| crystal | symmetry | system | functional | remark | result |
|---|---|---|---|---|---|
| LaRhP | I41md, no. 109 | Sr substituting for La, substituted fraction x = 1/10 | r2SCAN | - | lattice constant a 4.157 angstrom; lattice constant c 14.29 angstrom; ⟨dNN⟩ (dopant site, 12-fold coordination) 3.195 angstrom; change in cell volume per atom 0.138 % |
| zinc-blende HgSe | F-43m | Te substituting for Hg, 1 in 27 | r2SCAN | - | lattice constant a 6.201 angstrom; ⟨dNN⟩ (dopant site, 4-fold coordination) 2.921 angstrom; change in cell volume per atom 0.772 % |
| ordered Zr0.25Ti0.75N | Cmmm, no. 65 | O substituting for N (next to 5 Ti and 1 Zr), x_O = 12.5% | r2SCAN | - | lattice constant a 6.155 angstrom; b 8.671 angstrom; lattice constant c 3.081 angstrom; ⟨dNN⟩ (dopant site, 6-fold coordination) 2.278 angstrom; change in cell volume per atom 0.681 % |
| RbInBiH | P3m1, no. 156 | - | HSE06 | - | lattice constant a 4.733 angstrom; lattice constant c 6.531 angstrom; D_calc 5.377 g/cm^3; nearest-neighbor distance averaged over all atoms 2.367 angstrom; nearest-neighbor distance averaged over In atoms 1.832 angstrom |
| WO3 | P-421m | Pd substituting for W, 1 in 8 | r2SCAN | - | lattice constant a 7.532 angstrom; lattice constant c 3.928 angstrom; ⟨dNN⟩ (dopant site, 6-fold coordination) 1.928 angstrom; change in cell volume per atom -0.118 % |
| Na2FeBr4 | Cmmm | Te substituting for Br (4-fold site), 1 in 16 | r2SCAN | doubtful: the smearing may have much effect on the result | lattice constant a 8.450 angstrom; b 11.70 angstrom; lattice constant c 4.073 angstrom; ⟨dNN⟩ (dopant site, 4-fold coordination) 2.834 angstrom; change in cell volume per atom 2.017 % |
| ZnSb2 | P43212 | - | r2SCAN | - | lattice constant a 5.947 angstrom; lattice constant c 21.16 angstrom |
| In2AlAs2Sb | I-4m2, no. 119 | S substituting for As, substituted fraction x = 1/10 | r2SCAN | - | lattice constant a 4.326 angstrom; lattice constant c 18.34 angstrom; ⟨dNN⟩ (dopant site, 4-fold coordination) 2.604 angstrom; change in cell volume per atom 0.581 % |
| Mn5Si3-type Y5Si3 | - | As substituting for Si, substituted fraction x = 1/12 | r2SCAN | - | lattice constant a 8.457 angstrom; lattice constant c 6.379 angstrom; ⟨dNN⟩ (dopant site, 11-fold coordination) 3.227 angstrom; change in cell volume per atom -0.287 % |
| Föppl-structure lithium peroxide | - | Na substituting for Li (site 1 of 2), substituted fraction x = 1/36 | r2SCAN | - | lattice constant a 3.125 angstrom; lattice constant c 7.658 angstrom; ⟨dNN⟩ (dopant site, 6-fold coordination) 2.234 angstrom; change in cell volume per atom 1.665 % |
| In2Ga4Te3S3 | Cm | - | r2SCAN+D3(BJ) | - | lattice constant a 16.83 angstrom; b 3.931 angstrom; lattice constant c 10.18 angstrom; D_calc 5.046 g/cm^3; nearest-neighbor distance averaged over all atoms 2.482 angstrom; lattice parameter β (conventional cell) 105.3 deg |
| Mg6ZnIn2 | P-62m | Cu substituting for Mg (12-fold site), 1 in 18 | r2SCAN | - | lattice constant a 8.042 angstrom; lattice constant c 3.374 angstrom; ⟨dNN⟩ (dopant site, 12-fold coordination) 3.004 angstrom; change in cell volume per atom -2.206 % |
| phenacite-type germanium nitride | - | Ti substituting for Ge, substituted fraction x = 1/12 | r2SCAN | - | lattice constant a 8.053 angstrom; lattice constant c 3.097 angstrom; ⟨dNN⟩ (dopant site, 4-fold coordination) 1.893 angstrom; change in cell volume per atom 1.179 % |
| double perovskite MgLa2GeO6 | - | Cd substituting for Mg, substituted fraction x = 1/4 | HSE06 | - | lattice constant a 5.571 angstrom; lattice constant c 13.40 angstrom; ⟨dNN⟩ (dopant site, 6-fold coordination) 2.201 angstrom; change in cell volume per atom 2.859 % |
| TaRu5Si4 | - | thin (101)-oriented layer, film thickness ~9 Å, plane indexed on the ordered lattice | PBEsol | - | lattice constant a 2.903 angstrom; b 15.60 angstrom; nearest-neighbor distance averaged over all atoms 2.438 angstrom; out-of-plane distance between the outermost atoms 7.621 angstrom |
| Pt3Cu5 | R-3m, no. 166 | Ga substituting for Pt, substituted fraction x = 1/12 | r2SCAN | - | lattice constant a 5.373 angstrom; lattice constant c 12.68 angstrom; ⟨dNN⟩ (dopant site, 12-fold coordination) 2.632 angstrom; change in cell volume per atom -0.412 % |
| La2RuCo3 | P63/mmc, no. 194 | Ir substituting for Ru, substituted fraction x = 1/6 | r2SCAN | - | lattice constant a 5.189 angstrom; lattice constant c 8.506 angstrom; ⟨dNN⟩ (dopant site, 6-fold coordination) 2.579 angstrom; change in cell volume per atom 0.029 % |
| Nb5W | Cmmm, no. 65 | - | r2SCAN | - | lattice constant a 4.621 angstrom; b 14.01 angstrom; lattice constant c 3.264 angstrom |
| Sb2S2Se | R3m, no. 160 | Cl substituting for Se, substituted fraction x = 1/7 | r2SCAN+D3(BJ) | - | lattice constant a 3.978 angstrom; lattice constant c 28.13 angstrom; ⟨dNN⟩ (dopant site, 3-fold coordination) 2.986 angstrom; change in cell volume per atom 2.523 % |
| LaIrPtGa2 | Cmme, no. 67 | Sn substituting for Ga (5-fold site), substituted fraction x = 1/12 | PBEsol | - | lattice constant a 6.108 angstrom; b 6.116 angstrom; lattice constant c 10.20 angstrom; ⟨dNN⟩ (dopant site, 5-fold coordination) 2.606 angstrom; change in cell volume per atom 1.429 % |
| ScPdP | Pnma, no. 62 | - | r2SCAN | - | lattice constant a 6.583 angstrom; b 3.827 angstrom; lattice constant c 7.512 angstrom; D_calc 6.400 g/cm^3; nearest-neighbor distance averaged over all atoms 2.519 angstrom; shortest interatomic distance 2.438 angstrom |
| MgCd2HgSe4 | I-42m, no. 121 | Ga substituting for Mg, x_Ga = 12.5% | r2SCAN | - | lattice constant a 6.099 angstrom; lattice constant c 12.21 angstrom; ⟨dNN⟩ (dopant site, 4-fold coordination) 2.464 angstrom; change in cell volume per atom 0.203 % |
| Mg6CoNiO8 | P4/mmm, no. 123 | - | r2SCAN | - | lattice constant a 4.187 angstrom; lattice constant c 8.442 angstrom |
| Sr2Pd2Zn3 | C2/m, no. 12 | - | r2SCAN | - | lattice constant a 10.99 angstrom; b 4.120 angstrom; lattice constant c 7.553 angstrom; D_calc 6.358 g/cm^3; nearest-neighbor distance averaged over all atoms 2.723 angstrom; lattice parameter β (conventional cell) 116.9 deg |
| ordered Ga0.625Al0.375P | Pm, no. 6 | Si substituting for P (site 1 of 8), substituted fraction x = 1/16 | r2SCAN | - | lattice constant a 6.681 angstrom; b 3.872 angstrom; lattice constant c 12.88 angstrom; ⟨dNN⟩ (dopant site, 4-fold coordination) 2.399 angstrom; change in cell volume per atom 0.636 % |
| Ti4CuAl5 | P3m1, no. 156 | Cd substituting for Al (site 4 of 5), substituted fraction x = 1/20 | r2SCAN | - | lattice constant a 2.884 angstrom; lattice constant c 22.36 angstrom; ⟨dNN⟩ (dopant site, 12-fold coordination) 2.850 angstrom; change in cell volume per atom 0.953 % |
| K2CoSnO4 | I-4 | - | r2SCAN | - | lattice constant a 5.946 angstrom; lattice constant c 7.377 angstrom |
| wurtzite BeO | P63mc | P substituting for O, 6.25% P | r2SCAN | - | lattice constant a 2.740 angstrom; lattice constant c 4.491 angstrom; ⟨dNN⟩ (dopant site, 4-fold coordination) 2.001 angstrom; change in cell volume per atom 6.978 % |
| HfZrCN | P3m1, no. 156 | P substituting for C (site 1 of 3), x_P = 16.7% | r2SCAN | - | lattice constant a 3.288 angstrom; lattice constant c 16.32 angstrom; ⟨dNN⟩ (dopant site, 6-fold coordination) 2.604 angstrom; change in cell volume per atom 3.204 % |
| thortveitite-type scandium pyrogermanate | C2/m, no. 12 | S substituting for O (site 2 of 3), substituted fraction x = 1/21 | HSE06 | - | lattice constant a 6.461 angstrom; b 8.824 angstrom; lattice constant c 4.993 angstrom; mean nearest-neighbor distance dNN of the dopant site 2.107 angstrom; change in cell volume per atom 2.056 % |
| Mg4PdPtCu6 | R-3m, no. 166 | - | r2SCAN | - | lattice constant a 4.857 angstrom; lattice constant c 25.86 angstrom; D_calc 7.356 g/cm^3; nearest-neighbor distance averaged over all atoms 2.593 angstrom; average nearest-neighbor distance around Mg (CN = 16) 2.964 angstrom |
| niobium diselenide | P63/mmc, no. 194 | Ti substituting for Nb (site 2 of 2), x_Ti = 25% | r2SCAN+rVV10 | - | lattice constant a 3.484 angstrom; lattice constant c 25.03 angstrom; ⟨dNN⟩ (dopant site, 6-fold coordination) 2.567 angstrom; change in cell volume per atom 0.084 % |